{"formula": "an O vacancy with added NH near the interface of amorphous SiO2 on β-Ga2O3(-201)", "case": "1.0 Å into the β-Ga2O3 from interface 1", "xc": "HISS", "remark": "one site in one model; not checked against measurements", "passivation reaction energy (negative if exothermic) exchanging atoms with N2 molecules and H2 molecules (Fermi level at mid-gap of β-Ga2O3) [eV]": -1.58, "passivation reaction energy (negative if exothermic) from NH3, releasing H2 (Fermi level at mid-gap of β-Ga2O3) [eV]": -0.36}
{"formula": "AlInP2", "sg": "No. 115", "case": "Rh atom occupying an In lattice site (Rh_In)", "xc": "r²SCAN with HSE06 band edges", "remark": "less sure for a partly filled d or f shell", "E(+/0) - E_VBM [eV]": 0.70, "E_CBM - E(+/0) [eV]": 1.57, "E(0/−) - E_VBM [eV]": 1.27, "E_CBM - E(0/−) [eV]": 1.00, "E(−/2−) - E_VBM [eV]": 1.88, "E_CBM - E(−/2−) [eV]": 0.39}
{"formula": "amorphous indium-zinc oxide (2:1 In:Zn)", "case": "In atom (bonded to 5 O; 2.85 Å from the defect) at interstitial H (charge -1; as H on metal; nearest metals In at 2.0 Å, In at 2.1 Å, In at 2.8 Å, In at 3.0 Å and Zn at 3.0 Å)", "xc": "r²SCAN", "remark": "not checked against measurements; a learned potential made the glass; usually not the lowest form at this charge; includes a lasting rearrangement of the glass; without the cell's charged background, about 0.2 eV higher per unit of positive charge; with the core hole its sign may differ", "In 1s binding energy shift in the initial-state approximation, relative to the In mean in the pristine film [eV]": 0.14, "initial-state indium 1s core-electron binding energy minus that of the same atom without the defect [eV]": 0.04}
{"formula": "Si2N2O (amorphous surface, NH2: 1.7 nm⁻², OH: 3.4 nm⁻², NH: 3.4 nm⁻²)", "case": "band of the Si-O stretch of OH bonded to Si (the higher in wavenumber of 2 such; 3 modes per cell), 1.2 nm² per periodic cell", "xc": "PBEsol", "remark": "not checked against measurements; one small patch, and a learned potential made the glass", "IR intensity per cell from the dynamic dipole normal to the surface [km/mol]": 130}
{"formula": "the gas-phase ligand exchange NbI5 + SiH(CH3)3 → NbHI4 + SiI(CH3)3", "xc": "ωB97M-V//ωB97X-D3(BJ)", "remark": "not checked against measurements", "ΔHr(T = 298 K) [kJ/mol]": -31.9, "Gibbs free energy of the products relative to the reactants at 100 °C and 1 bar [kJ/mol]": -35.6, "Gibbs free energy of the products relative to the reactants at 200 °C and 1 bar [kJ/mol]": -37.0, "Gibbs free energy of the products relative to the reactants at 300 °C and 1 bar [kJ/mol]": -38.6, "Gibbs free energy of the products relative to the reactants at 400 °C and 1 bar [kJ/mol]": -40.2}
{"formula": "gas-phase protolysis TiCpCl3 + CH3OH → Ti(CH3O)Cl3 + CpH", "xc": "CCSD(T)//ωB97X-D3(BJ)", "remark": "the same calculation in ωB97M-V missed its lab check on transition metals' reaction enthalpies", "ΔHr(T = 298 K) [kJ/mol]": 18.9}
{"formula": "diamond(100)-(2×1), with one H on each dimer atom", "case": "recoil ejection of H from the surface, kick along the outward normal to the H atom, which has 1 H-C bond to the surface and is outermost, 1.01 nm² cell at 0 K", "xc": "r²SCAN", "remark": "Bader's method divides the host's own bonds unreliably", "mean Bader charge on the bonded C neighbors before the kick [e]": 0.02}
{"formula": "bixbyite In2O3", "case": "Zn-N pair (Zn_In–N_O), charge -1, spin 1/2, on the In site with 6 O at a mean 2.19 Å, about C1 symmetry, nucleus: O with 3 In at 2.13 to 2.22 Å and 1 Zn at 2.20 Å, 2.92 Å from the atom with the most spin", "xc": "HSE06", "integrated p spin density inside the atomic PAW sphere [electrons]": 0.019}
{"formula": "Ge(110) surface with each topmost Ge atom bonded to one H atom", "case": "etch step (*Ge)(*GeH)2Ge(OH) + HF(g) → (*Ge)(*GeH)GeF(OH) + *GeH2 (HF breaking the Ge-Ge chain bond), A_cell = 1.36 nm²", "xc": "transition-state theory on RPBE//r²SCAN+rVV10", "remark": "r2SCAN+rVV10 missed its lab check on barriers", "common logarithm of the rate in s⁻¹ per empty site for crossing the barrier from the gas at 1 Torr and 25 °C": -27.4, "common logarithm of the rate in s⁻¹ per empty site for crossing the barrier from the gas at 1 Torr and 250 °C": -14.5, "common logarithm of the rate in s⁻¹ per empty site for crossing the barrier from the gas at 1 Torr and 600 °C": -7.5, "log₁₀ of the surface reaction rate constant k (s⁻¹) from the adsorbed state at 25 °C": -22.2, "log₁₀ of the surface reaction rate constant k (s⁻¹) from the adsorbed state at 250 °C": -7.5, "log₁₀ of the surface reaction rate constant k (s⁻¹) from the adsorbed state at 600 °C": 0.5}
{"formula": "dissociation of adsorbed N2H4 into 2 NH2* on Rh(211) precovered with 1.7 EtCp nm⁻²", "case": "slab cell with a surface area of 1.78 nm²", "xc": "harmonic transition-state theory on r²SCAN+rVV10//rev-vdW-DF2", "remark": "the same calculation in rev-vdW-DF2 missed its lab check on clean surfaces' barriers; any barrier to entering the layer is left out; the slab's lower magnetic state isn't used", "log10 of the reactive uptake coefficient at 300 °C, excluding site blocking by the layer": 0.0}
{"formula": "amorphous oxide with a metal composition of In:Ga:Zn = 2:3:1", "case": "O atom (bonded to 3 In and 1 Ga at 1.87 to 2.41 Å), sample 5, generated by quenching, no defect introduced", "xc": "r²SCAN with semicore states", "remark": "such values missed their lab check; a learned potential made the glass", "¹⁷O quadrupolar coupling constant C_Q [MHz]": 3.93}
{"formula": "anatase TiO2 supercell of 12 formula units with 4 Zn and 8 Ta substituting for Ti", "case": "energetically most favorable arrangement found, stress-free cell (P-1)", "xc": "HSE06 on r²SCAN+rVV10 geometries", "remark": "not checked against measurements", "calculated Eg [eV]": 4.4}
{"formula": "trigonal NbLiO3", "case": "Se atom occupying an O lattice site (Se_O)", "xc": "r²SCAN with HSE06 band edges", "remark": "a further charge may be stable", "most positive stable charge [e]": 4, "lowest stable net charge [e]": 0.00}
{"formula": "bare Pt(111)", "case": "band of the antisymmetric Ru-O stretch of O bonded to Pt and Ru (one mode per cell) at the reacting site after the step RuO4 → RuO3* + O*, 1.1 nm² cell", "xc": "PBEsol", "remark": "such values missed their lab check in r2SCAN+rVV10; the product may have lower forms", "harm. freq. [1/cm]": 722}
{"formula": "substitutional P on Ti sites at the (101) twin boundary of C54-TiSi2", "case": "one solute per 0.80 nm² of boundary, lattice parameters ordered a < b < c", "xc": "PBEsol", "remark": "not checked against measurements", "ΔE_seg for the lowest-energy segregation site, bulk TiSi2 substitutional reference (negative = attractive) [eV]": -0.54}
{"formula": "α-Al2O3 (0001) (hydroxylated, bridging OH: 15.3 nm⁻²)", "case": "Br atom (in AlBr; bonded to Al) of the adsorbed product of the step O-H* + O-AlBr2* → (O)2AlBr* + HBr (earlier: AlBr3 monomer binds at O-H and loses Br as HBr), at a coverage of 0.73/nm²", "xc": "r²SCAN ΔSCF on r²SCAN+rVV10 geometries", "remark": "not checked against measurements; the product may have lower forms", "EB(Br 3d5/2) − EB(Br 3d5/2, Br bonded to Al in AlBr3 gas) [eV]": -3.19, "ΔBE_initial(Br 3d5/2) vs. Br bonded to Al in AlBr3(g) [eV]": -2.51, "electronic relaxation part of the bromine 3d5/2 XPS shift, referenced to Br attached to Al in AlBr3 vapour [eV]": -0.68}
{"formula": "amorphous Ga-Zn oxide (Ga:Zn = 5:1)", "case": "O atom (bonded to 3 Ga; 3.35 Å from the defect) at an O vacancy (charge 0; the missing O was bonded to 2 Ga and 1 Zn; nearest metals Ga at 1.6 Å, Ga at 1.7 Å, Zn at 2.6 Å, Ga at 3.0 Å and Ga at 3.3 Å)", "xc": "HSE06 on r²SCAN geometries", "remark": "such values missed their lab check; a learned potential made the glass", "¹⁷O quadrupolar coupling constant C_Q [MHz]": 5.18}
{"formula": "amorphous indium-gallium oxide (3:1 In:Ga)", "case": "In atom (bonded to 5 O; 3.48 Å from the defect) at an O vacancy (charge +2; the missing O was bonded to 2 In and 1 Ga; nearest metals In at 2.3 Å, Ga at 2.3 Å, In at 2.4 Å, Ga at 3.2 Å and In at 3.4 Å)", "xc": "HSE06 on r²SCAN geometries", "remark": "such values missed their lab check, which had only other elements; a learned potential made the glass; includes a lasting rearrangement of the glass", "¹¹⁵In nuclear quadrupole coupling constant (C_Q) [MHz]": -153}
{"formula": "the reaction IrCp(CO)2* → IrCp(CO)* + CO* on Ir(111) precovered with 5.6 CO per nm²", "case": "1.61 nm² cell", "xc": "RPBE//rev-vdW-DF2", "remark": "an adsorbate's ring lies on the surface, and has nearly left its metal; the reactant is unbound in this method, so this means little", "activation energy (Ea) relative to the adsorbed reactant state [eV]": 0.24}
{"formula": "amorphous gallium-zinc oxide (2:1 Ga:Zn)", "case": "Ga atom (bonded to 5 O at 1.84 to 2.02 Å), sample 7, generated by quenching, no defect introduced", "xc": "LAK on r²SCAN geometries", "remark": "such values missed their lab check; a learned potential made the glass", "⁷¹Ga quadrupolar coupling constant C_Q [MHz]": -17.5}
{"formula": "H-saturated Si(100)-2×1 (two H per dimer, one on each Si)", "case": "reaction Si-H* + InEt3 → Si-InEt2* + C2H6 (ligand exchange on a hydrogen-ended surface), A_cell = 1.18 nm²", "xc": "RPBE//r²SCAN+rVV10", "remark": "not checked against measurements", "activation energy from the adsorbed state [eV]": 1.12, "E(TS) − E(separated reactants) [eV]": 1.55, "Ea,rev (from adsorbed products) [eV]": 2.04, "maximum rise in energy from any state to a later one on the full reaction and desorption profile [eV]": 1.55}
{"formula": "amorphous indium-zinc oxide (5:1 In:Zn)", "case": "In atom (bonded to 5 O; 3.43 Å from the defect) at an O vacancy holding one H (charge -1; as H on metal; the missing O was bonded to 3 In; nearest metals In at 1.8 Å, In at 2.1 Å, In at 2.4 Å, In at 3.4 Å and In at 3.6 Å)", "xc": "LAK on r²SCAN geometries", "remark": "such values missed their lab check, which had only other elements; a learned potential made the glass; it may ionize in a larger cell; metals trap two of the electrons, and in HSE06 such forms are almost never as stable as charge +1", "¹¹⁵In nuclear quadrupole coupling constant (C_Q) [MHz]": 226}
{"formula": "fluorine–oxygen-vacancy complex in the vicinity of the Si(001)–HfO2 interface", "case": "depth 6.5 Å into a-HfO2 above interface 1, the upper Si(001) face", "xc": "HISS", "remark": "one site in one model; a lower structure may be missing; not checked against measurements", "binding energy relative to an isolated F atom with the Fermi level at the Si valence band maximum (positive = bound) [eV]": 5.77, "Eb vs. free F atom (EF at Si midgap, positive if bound) [eV]": 6.47}
{"formula": "In3AlAs4", "sg": "P-43m", "case": "Pt on Al's site, an ordered alloy", "xc": "HSE06", "remark": "spin-orbit coupling matters here, and is left out; less sure for a partly filled d or f shell; a lower state may be missing", "E(+/0) - E_VBM [eV]": 0.35, "E_CBM - E(+/0) [eV]": 0.69, "E(0/−) - E_VBM [eV]": 0.85, "E_CBM - E(0/−) [eV]": 0.19}
{"formula": "polar Pca2_1 HfO2(001) slab between the (110) faces of two molybdenum electrodes shorted together", "case": "8 cation planes thick, bcc Mo strained to fit the film, abrupt single-domain model, polarization counted from cubic fluorite, polarized from bottom to top, with one O moved from the film's outermost layer into the electrode at the top interface, one per 79 Å², neutral cell", "xc": "RPBE on r²SCAN+rVV10 geometries", "remark": "the same calculation in r2SCAN+rVV10 missed its lab check", "energy to transfer that O atom into the electrode [eV]": 2.91}
{"formula": "aqueous cleavage of the Si-Ge bond of SiH2-Ge on an edge of a ten-atom cage cut from silicon and capped with H, as on a (100) face, with Si elsewhere (a cluster model of SiGe) by HF2⁻", "case": "microsolvated by 3 extra waters, 1 mol/L etchant, associative route", "xc": "r²SCAN-D4/SMD//B3LYP-D4", "remark": "this method missed its lab check; rough, as its top isn't a saddle; ωB97M-V's barriers for Ge and SiGe are far above those from measured etch rates", "Δ‡G at 25 °C (greatest increase from the reactants or any preceding local minimum) [kJ/mol]": 74.5, "log10(k_Eyring/s⁻¹) per bond at 25 °C with 1 mol/L etchant": -0.3}
{"formula": "hydroxylated wurtzite ZnO(0001), with 5.6 bridging OH per nm²", "case": "surface O atom (bonded to H and 2 Zn; donating an H bond to O; 0.1 Å above the adsorbate-free surface's top heavy atom) beside the adsorbed product of the step O-H* + Ga(NMe2)3 → O-Ga(NMe2)2* + HNMe2, coverage 0.92 per nm²", "xc": "r²SCAN ΔSCF on r²SCAN+rVV10 geometries", "remark": "its lab check passed, but had no case like this; the slab has an unscreened polarization field; the slab's own field lowers the top's lines by roughly 0.2 eV against the substrate's; the product may have lower forms", "initial-state O 1s chemical shift referenced to the substrate signal [eV]": -0.58}
{"formula": "gas-phase abstraction by OH from the copper aminoalkoxide Cu(dmap)2, yielding Cu(CH3N(CH3)CH2C(CH3)O)(dmap) and H2O", "case": "dmap: 1-dimethylamino-2-propoxide", "xc": "r²SCAN-D4//ωB97X-D3(BJ)", "remark": "the same calculation in ωB97M-V missed its lab check on activation energies; spin-contaminated", "activation enthalpy ΔH‡ at 298 K for the singlet pathway from isolated reactants [kJ/mol]": -104.1}
{"formula": "SiFCH3* → CH3* + SiF* on Si/Ti-terminated Ti5Si3(0001)", "xc": "rev-vdW-DF2", "remark": "the program warned about an electronic state", "TS C···Si distance (bond cleavage) [Å]": 3.60, "rigid-slab imaginary frequency at the first-order saddle point, given as a positive number [1/cm]": 55, "net adsorbate charge at the transition state from Bader analysis [e]": -1.12, "E_ZPE(TS) − E_ZPE(IS) [eV]": -0.09}
{"formula": "amorphous oxide with a metal composition of In:Ga:Zn = 1:1:2", "case": "O atom (bonded to 1 In, 1 Ga and 2 Zn; 2.59 Å from the defect) at an O vacancy with one H 2.4 Å away (charge -1; as H on metal; the missing O was bonded to 1 In, 1 Ga and 2 Zn; the metals nearest to the vacant site are Zn at 1.5 Å, Zn at 1.6 Å, In at 2.0 Å, Ga at 3.0 Å and Ga at 3.6 Å)", "xc": "LAK on r²SCAN geometries", "remark": "such values missed their lab check; a learned potential made the glass; it may ionize in a larger cell; metals trap two of the electrons, and in HSE06 such forms are almost never as stable as charge +1; includes a lasting rearrangement of the glass", "¹⁷O quadrupolar coupling constant C_Q [MHz]": 2.34}
{"formula": "a (001) superlattice of anatase TiO2 and SiO2", "case": "5 and 1 cation planes in turn, stress-free, space group I-4m2, the ideal anatase cell's axes a ≤ b, single domain at 0 K and fixed strain", "xc": "r²SCAN+rVV10 with PBEsol's Born charges and ε∞", "remark": "this method missed its lab check; functionals give different space groups", "mean static relative permittivity": 31.4, "out-of-plane static dielectric constant": 18.7, "static dielectric tensor component εaa": 37.8, "b-axis static dielectric constant": 37.8, "static dielectric constant along c": 18.7}
{"formula": "reaction Al(Me-amd)I2* → Al(Me-amd)I* + I* on Al-terminated NiAl(100)", "case": "Me-amd: N,N'-dimethylacetamidinate", "xc": "r²SCAN+rVV10//rev-vdW-DF2", "remark": "this method puts whole depositions too far uphill; a bond is so stretched that an adsorbate may be little more than its pieces", "surface reaction energy ΔE, each adsorbate in its own cell [eV]": -0.39}